DFT results

low-density amorphous InGaZnO4 (4.75 g/cm³), Zn atom (neighbours O at 1.91, 1.98, 1.99 and 2.06 Å; nearest metal Ga at 2.85 Å; 4.54 Å from the defect) at an O vacancy (charge +1; the missing O was bonded to 3 In and 1 Ga; nearest metals In at 2.3 Å, Ga at 2.3 Å, In at 2.4 Å, In at 2.5 Å and In at 3.6 Å); HSE06 on r²SCAN geometries (remark: a learned potential made the glass; this form is never the stable one in HSE06); net s spin on the atom (in its PAW sphere): 0.002 electrons; net p spin on the atom (in its PAW sphere): 0.002 electrons; net d spin on the atom (in its PAW sphere): 0.001 electrons